OH-terminated amorphous Ta₂O₅ (4.7 OH nm⁻²), reaction [C2H3O2]* + MoO2Cl2 → Cl* + [C2H3O2]MoO2Cl* at a full inhibitor layer of acetic acid (bound by AcOH + OH* → C2H3O2* + H2O; 3.9 per nm²), 1.27 nm² surface unit cell
functional: HSE06-D3(BJ)//r2SCAN+rVV10
remark: not checked against measurements; in the adsorbed product the ligand only bridges to the surface; one patch of a glass that a learned potential made; the reference layer relaxed to a lower form; the slab has a lower form
reaction energy with the products still adsorbed, referenced to the separated reactants: -0.84 eV

CsCl-type HfOs
functional: r²SCAN
unit cell dimension a: 3.244 angstrom
experiment: a = 3.239 Å (CsCl type)

sodium palladium silicide NaPd₃Si₂ [Imm2], r²SCAN meta-GGA geometry, axes labelled b, a, c from longest to shortest
functional: PBEsol + Boltzmann transport with a constant mean free path
remark: the same calculation in r2SCAN missed its lab check
apparent Hall density at T = 295 K based on the magnitude of the average R_H: 1.26 ×10²² cm⁻³
Hall mobility μ_H at 295 K per nanometer of mean free path: 1.81 cm²/Vs

Ru(0001)-(2×2) with 0.25 ML of O in hcp sites, C atom (bonded to 3 H and N; one of 6 alike) of intact adsorbed SiH(NMe2)3, θ = 0.99 nm⁻²
functional: r2SCAN ΔSCF on r2SCAN+rVV10 geometries
remark: not checked against measurements; at best metastable, as a reacted form is lower
initial-state part of the C 1s shift (relative to C bonded to 3 H and N in gaseous SiH(NMe2)3, after adding the adsorbate-free surface's work function): 1.81 eV

a shorted capacitor of polar (Pca21) Hf0.5Zr0.5O2 (001) between W(110) electrodes, 8 cation planes thick, ordered alloy, bcc W strained to fit the film, abrupt single-domain model, polarization counted from cubic fluorite, with 1 O removed for each outermost cation at its top interface, polarized away from the top interface, at the interface that the polarization points away from
functional: r2SCAN+rVV10
remark: not checked against measurements
2D density of Hf(film)···W(electrode) close contacts: 16.4 per nm²
minimum distance between Hf in the film and W in the electrode: 2.76 angstrom
average Hf–W contact length (Hf in the film, W in the electrode): 3.39 angstrom
2D density of Zr(film)···W(electrode) close contacts: 15.1 per nm²
minimum distance between Zr in the film and W in the electrode: 2.79 angstrom
average Zr–W contact length (Zr in the film, W in the electrode): 3.34 angstrom

non-crystalline InGaZnO₄ formed by cooling at 3 kelvin per picosecond, O atom (bonded to 1 In and 1 Ga at 1.78 to 2.04 Å), pristine, quenched model 8
functional: HSE06 on r2SCAN geometries
remark: such values missed their lab check; a learned potential made the glass
¹⁷O C_Q: -4.54 MHz

Al at the Σ5 (210)[001] symmetric tilt grain boundary in fcc Ir, substituting for Ir, 3.03 solute atoms per nm²
functional: PBEsol + Landauer transport
remark: the same calculation in r2SCAN missed its lab check on pure metals' clean boundaries; may not be converged
added area-specific resistance vs. the undoped boundary: 0.316 fΩ m²
specific resistance: 0.764 fΩ m²
mean probability of electron backscattering at the interface: 61.2 %
area-normalised Landauer conductance, G/A: 0.8010 ×10¹⁵ S/m²

NiCl₂(101̄4), reaction Ni(CF3COO)* + Cl* → Ni vacancy + NiCl(CF3COO)(g) at a top Ni atom (originally bonded to 5 Cl), surface unit cell of 1.44 nm²
functional: ωB97M-V//r2SCAN+rVV10
remark: not checked against measurements
E_des(etch product): 3.43 eV

the reaction BH3* → BH2* + H* on Mo(110) precovered with 23.2 B per nm², 1.12 nm² cell
functional: rev-vdW-DF2
remark: this method missed its lab check on clean surfaces' barriers
activation barrier relative to the adsorbed reactant: 0.11 eV
apparent activation energy relative to the gas-phase reactant: -1.89 eV
ΔE_TS relative to the clean surface (gas-phase reference for both): 0.68 eV

gaseous NiF, name: nickel monofluoride
functional: binary-encounter-Bethe (BEB) theory on Hartree-Fock orbitals with an ωB97M-V threshold
remark: not checked against measurements; Hartree-Fock's electronic state may differ from DFT's
Maxwellian-averaged ionization rate coefficient at an electron temperature of 2 eV: 1.3e-16 m³/s
Maxwellian-averaged ionization rate coefficient at an electron temperature of 3 eV: 8.9e-16 m³/s
Maxwellian-averaged ionization rate coefficient at an electron temperature of 5 eV: 5.2e-15 m³/s
Maxwellian-averaged ionization rate coefficient at an electron temperature of 10 eV: 2.6e-14 m³/s

diamond(100) slab with H surface coverage of 19.8 atoms per square nanometre, built from the bare (2×1) surface with symmetric dimers, reaction H(g) → H(surface), surface unit cell of 1.01 nm²
functional: HSE06//r2SCAN+rVV10
remark: r2SCAN+rVV10 missed its lab check on metals; a rebuilt layer, which a real surface needn't reach; r2SCAN+rVV10's magnetism here may be an artefact
mean energy of reaction for building up this coverage from zero: -3.86 eV

vacuum-separated HfO₂ (211) slab containing 3 cation planes and constructed from the antipolar orthorhombic structure (space group Pbca), Miller indices referred to a 10.0 × 5.2 × 5.0 Å cell, clean surface
functional: one-shot HSE06 on r2SCAN+rVV10 orbitals and geometries
remark: not checked against measurements; the k-mesh can miss a band edge
IP (average of both sides): 7.76 eV
χ (mean of both faces): 2.30 eV
computed bandgap (counting any surface states): 5.46 eV

amorphous Si₃N₄ with 4.3×10¹⁴ cm⁻² NH₂ and 4.3×10¹⁴ cm⁻² NH, reaction N-H* + HfCp(NMe2)3 → N-Hf(C5H5)(NMe2)2* + HNMe2 (HfCp(NMe2)3 = (cyclopentadienyl)tris(dimethylamido)hafnium) at a full inhibitor layer of methanesulfonic acid (bound by MeSO3H + NH2* → CH3SO3* + NH3; 3.4 per nm²), less one molecule per cell,, 1.16 nm² surface unit cell
functional: ωB97M-V//r2SCAN+rVV10
remark: not checked against measurements; its edge-sharing tetrahedra may be unusually reactive; one patch of a glass that a learned potential made; the slab has a lower form
net reaction energy with reactants and products at infinite separation: 0.03 eV

Al3Zr [I4/mmm], Zr on Al's site paired with one Al vacancy, D023 structure
functional: GGA-PBEsol
remark: the same calculation in r2SCAN missed its lab check on diffusion in compounds
migration barrier perpendicular to the c axis: 1.20 eV
activation enthalpy of diffusion perpendicular to c, ΔH_f + ΔH_m, at stoichiometry and 300 °C: 4.29 eV
E_m (⊥ c) from the lowest metastable minimum on the path: 1.13 eV

indium gallium oxide (amorphous, 1 In per 5 Ga), O atom (bonded to 2 In and 1 Ga; 2.66 Å from the defect) at interstitial H (charge -1; as a hydroxyl; nearest metals Ga at 2.5 Å, In at 2.5 Å, Ga at 2.5 Å, Ga at 2.8 Å and In at 2.9 Å)
functional: r²SCAN
remark: not checked against measurements; a learned potential made the glass; metals trap two of the electrons, and in HSE06 such forms are almost never as stable as charge +1; without the cell's charged background, about 0.2 eV higher per unit of positive charge; with the core hole its sign may differ
initial-state ΔBE(O 1s) vs. the O mean in the defect-free film: -0.53 eV
initial-state O 1s core-level binding energy shift relative to the same atom in the defect-free structure: -0.25 eV

amorphous In-Ga oxide (In:Ga = 3:1), In atom (bonded to 4 O and 1 H; to 5 O without the defect; 1.97 Å from the defect) at interstitial H (charge -1; as H on metal; nearest metals In at 1.8 Å, In at 2.0 Å, Ga at 2.4 Å, In at 2.9 Å and In at 3.5 Å)
functional: r²SCAN
remark: not checked against measurements; a learned potential made the glass; usually not the lowest form at this charge; includes a lasting rearrangement of the glass; without the cell's charged background, about 0.2 eV higher per unit of positive charge; with the core hole its sign may differ
initial-state ΔBE(In 1s) vs. the In mean in the defect-free film: 0.10 eV
initial-state In 1s core-level binding energy shift relative to the same atom in the defect-free structure: 0.13 eV

amorphous indium gallium zinc oxide with an atomic ratio of In:Ga:Zn = 3:1:2, Zn atom (neighbours O at 1.83, 1.90 and 1.92 Å; nearest metal Zn at 2.83 Å; 2.49 Å from the defect) at an O vacancy (charge +2; the missing O was bonded to 2 In and 2 Zn; nearest metals Zn at 1.9 Å, In at 2.2 Å, In at 2.3 Å, Zn at 2.5 Å and In at 3.6 Å)
functional: HSE06 on r2SCAN geometries
remark: such values missed their lab check; a learned potential made the glass
⁶⁷Zn NQCC (C_Q): 52.3 MHz
η (EFG): 0.53

gaseous WCl2(NH2), name: amidodichlorotungsten
functional: B2GP-PLYP-D3(BJ)//ωB97X-D3(BJ)
remark: not checked against measurements
vertical IE: 7.87 eV
E(neutral) − E(anion) with both at the neutral equilibrium geometry: 1.04 eV

methylated amorphous SiO₂ with 2.8 × 10¹⁴ Si-CH₃/cm² and 1.4 × 10¹⁴ OH/cm² (SiOCH model), H2 adsorbed on a full inhibitor layer of butyl(dimethylamino)dimethylsilane (bound by SiMe2(nBu)(NMe2) + H* → SiC6H15* + C2H7N; 0.7 per nm²), 1.45 nm² surface unit cell
functional: transition-state theory on rev-vdW-DF2//r2SCAN+rVV10
remark: r2SCAN+rVV10 missed its lab check on layers' densities and losses; one patch of a glass that a learned potential made; the slab may have a lower form
log10 of the molecular desorption rate constant in s⁻¹ at 150 °C: 11.2
log10 of the molecular desorption rate constant in s⁻¹ at 250 °C: 11.1
log10 of the molecular desorption rate constant in s⁻¹ at 350 °C: 11.0
log10 of the molecular desorption rate constant in s⁻¹ at 450 °C: 10.9

2H-molybdenum ditelluride, substitutional Al on the Mo site
functional: HSE
closest aluminum–tellurium distance, charge state +1: 2.65 angstrom
Al off-site displacement, q = +1: 0.95 angstrom
closest aluminum–tellurium distance, charge state 0: 2.67 angstrom
Al off-site displacement, q = 0: 0.36 angstrom
closest aluminum–tellurium distance, charge state -1: 2.73 angstrom
Al off-site displacement, q = -1: 0.07 angstrom

scission of surface-bound CH₃C into surface-bound CH₃ and a carbon adatom on the Si termination of TaSi₂(101̄2)
functional: rev-vdW-DF2
remark: not checked against measurements; the surface itself rearranges
ΔE_r (each adsorbed species calculated separately): 0.57 eV

amorphous Al2O3 with 7.2 OH per nm², reaction MoCl5 → MoCl4* + Cl* at a full inhibitor layer of 1-octanethiol (bound by OctSH + OH* → C8H17S* + H2O; 4.5 per nm²), less one molecule per cell,, 1.11 nm² cell
functional: r2SCAN+rVV10
remark: not checked against measurements; from a constrained structure, not a true saddle; one patch of a glass that a learned potential made; the slab has a lower form
TS energy relative to separated reactants: -0.06 eV
activation energy from the adsorbed state: 1.33 eV
shift of the transition-state energy by the inhibitor, inhibited less uninhibited surface, each at its best site: 1.70 eV

the reaction N(CH3)3* → CH3N(CH2)CH3* + H* on Al/Ni-terminated NiAl(110)
functional: RPBE//rev-vdW-DF2
activation barrier relative to the adsorbed reactant: 1.51 eV
apparent activation energy relative to the gas-phase reactant: 1.36 eV

gaseous SiHMe2Cl, name: chlorodimethylsilane
functional: PBE0-D3(BJ)//ωB97X-D3(BJ)
remark: not checked against measurements; the ion is at best metastable
anion vertical detachment energy: 1.81 eV

Si(100)-(2×1), with one OH and one H on each dimer, and every OH on the same side of the row, band of the antisymmetric Mo-O stretch of O bonded to Mo (one mode per cell) at the reacting site after the step O-H* + MoO2Cl2 → O-MoO2Cl* + HCl, 1.2 nm² cell
functional: r2SCAN+rVV10
remark: the product may have lower forms
wave number (harmonic): 978 cm^-1
harmonic wavenumber after deuteration (H → D): 977 cm^-1

gas-phase dissociative electron attachment e⁻ + Rh(MeCp)(CO) → Rh(MeCp)⁻ + CO
functional: r2SCAN-D4//ωB97X-D3(BJ)
remark: not checked against measurements; a ground state's spin is unsure
thermochemical threshold at 0 K: 1.66 eV

hafnium-doped wurtzite AlN (6.25% of the cation sites) with 2.08% compensating cation vacancies, (0001) film, in-plane biaxial strain -3%, a single quasi-random Al₄₄Hf₃N₄₈ configuration
functional: r2SCAN+rVV10
mean Z*_⊥(Al), perpendicular to c: 2.55 e
average cc component of the Born effective charge tensor of Al: 2.68 e
mean Z*_⊥(Hf), perpendicular to c: 3.57 e
average cc component of the Born effective charge tensor of Hf: 3.94 e
mean Z*_⊥(N), perpendicular to c: -2.56 e
average cc component of the Born effective charge tensor of N: -2.70 e

indium zinc oxide (amorphous, 1 In per 1 Zn), Zn atom (neighbours O at 1.94, 1.94, 2.03, 2.25 and 2.27 Å; nearest metal Zn at 2.94 Å; 2.42 Å from the defect) at interstitial H (charge +1; as a hydroxyl; nearest metals Zn at 2.4 Å, In at 2.5 Å, Zn at 2.6 Å, In at 2.6 Å and In at 2.7 Å)
functional: r2SCAN ΔSCF
remark: not checked against measurements; a learned potential made the glass; without the cell's charged background, about 0.2 eV higher per unit of positive charge
Zn 2p chemical shift in binding energy, referenced to the average of all Zn sites in the defect-free film: -0.15 eV

formation of the Br⁺ fragment ion from gaseous SnBr₄⁺ by neutral loss of SnBr₃
functional: ωB97M-V//ωB97X-D3(BJ)
remark: not checked against measurements
ΔE of dissociation at 0 K: 4.32 eV

Si vacancy (V_Si) near the interface of a coherent Si₀.₇₅Ge₀.₂₅ film on Si(001), 0.7 Å from interface 1 into the Si, bonded to 4 Si atoms
functional: r²SCAN
remark: one site in one model; one charge is only metastable; a nearby site is lower; a lower state of another sort isn't counted; the same calculation in HSE06 missed its lab check
(+2/+1) charge transition level above the VBM of Si₀.₇₅Ge₀.₂₅: -0.28 eV
(+1/0) charge transition level above the VBM of Si₀.₇₅Ge₀.₂₅: -0.17 eV

one Cu atom on substrate-free monolayer 1H-WSe₂ with an isolated O_Se point defect in the top Se sublayer
functional: HSE06+rVV10 on r2SCAN+rVV10 geometries
remark: the same calculation in r2SCAN+rVV10 missed its lab check
binding energy at the most stable site, relative to the free atom (positive = bound): 0.92 eV
transition-state energy relative to the isolated atom, for passage through the sheet: 1.75 eV
energy at the most stable site relative to an adatom on the pristine sheet: 0.00 eV
ΔE_TS for passing through the sheet (ref. adatom on pristine sheet): 2.67 eV

the gas-phase dissociative electron attachment e⁻ + P(CF3) → P⁻ + CF3
functional: PBE0-D3(BJ)//ωB97X-D3(BJ)
remark: not checked against measurements
thermochemical threshold at 0 K: 1.84 eV